First-principles data

AuMgCa2N in P4/mmm, in the Ca2MgZnN lattice by HSE06 hybrid DFT -> elastic stiffness constant C33 116.7 GPa, elastic stiffness constant C44 25.54 GPa, polycrystalline Poisson's ratio ν (Hill average) 0.272, polycrystalline longitudinal sound velocity 4.359 km s⁻¹, transverse sound velocity v_t of the polycrystalline aggregate 2.442 km s⁻¹, θ_D from the mean sound velocity 294.6 K